Calculated properties

With r2SCAN meta-GGA, we obtain for Ga2NP (space group R3m) (-1.5% biaxial strain parallel to (0001)) an out-of-plane strain normal to (0001) of 0.717 %. With HSE06 hybrid DFT, we obtain for In2Al4P3As3 (space group P3m1) (-2% biaxial strain in the (0001) plane) an out-of-plane strain normal to (0001) of 1.085 %. With r2SCAN meta-GGA, we obtain for NaCsSeF6 (space group P312) (+2% biaxial strain parallel to (0001)) an out-of-plane strain normal to (0001) of -2.142 %. Calculations on Te2Se (space group R3m) (+2.4% biaxial strain parallel to (0001)) with r2SCAN+D3(BJ) yield an out-of-plane strain normal to (0001) of -2.194 %. With r2SCAN+D3(BJ), we obtain for ZrAg2Cl6 (space group R-3) (+2% biaxial strain parallel to (0001)) an out-of-plane strain normal to (0001) of -1.529 %. Calculations on Cu3Pt2 (space group R-3m) (+2.4% biaxial strain parallel to (0001)) with r2SCAN meta-GGA yield an out-of-plane strain normal to (0001) of -2.148 %. With r2SCAN meta-GGA, we obtain for wurtzite BP (space group P63mc) (-3% biaxial strain parallel to (0001)) an out-of-plane strain normal to (0001) of 0.297 %. Calculations on CdMgSSe (space group R3m) (-2.25% biaxial strain parallel to (0001)) with r2SCAN meta-GGA yield an out-of-plane strain normal to (0001) of 1.851 %.